DFT results

Task: estimate the DFT (LDA) result for RuPt (C2/m) (remark: doubtful: it includes the strain energy of another functional's geometry).
Answer: energy of mixing from Ru and Pt in the P63/mmc structure 54.25 meV/atom